Calculated properties

Formula & Symmetry & Case & Functional & Remark & Result \\
\hline
Ge1 Si1 Ta1 Zr1 & No. 25 & at 16 GPa & PBE & - & cell parameter a 3.677 Å; lattice constant b 7.519 Å; c-axis length 4.602 Å; density ρ 9.732 g/cm3; average nearest-neighbor distance ⟨d$_{NN}$⟩ 2.610 Å \\
ordered AlAs$_{0.5}$Sb$_{0.5}$ & No. 115 & - & r2SCAN & doubtful & mean electronic dielectric constant ε$_∞$ 9.403; mean long-wavelength refractive index 3.067 \\